Formula  Space group  Method  V/N [Å³ per atom]
AgCuZnSiTe4  I-4  SCAN+rVV10  27.4
AgAl2Se4  P-42m  r2SCAN+D4  25.0